First-principles data

Compound; Symmetry; Case; Functional; Lowest Γ-point phonon frequency excluding acoustic modes (imaginary reported as negative) [cm^-1]
In4P2AsSb; Amm2; -; PBE; 36.93
half-Heusler VFeSb; -; on the lattice of NbFeSb; PBE; 171.4
NaBiS2; R-3m; -0.5% biaxial strain in the (0001) plane; PET-OMAD-S (machine-learned potential); 94.23
LiMgC12; P6/mmm; -; PBE; 88.12